SnAuSc (P$\bar{6}$m2, no. 187); HSE06 (remark: doubtful: it includes the strain energy of another functional's geometry); energy difference ΔE with respect to the P$\bar{6}$2m phase 10.41 meV/atom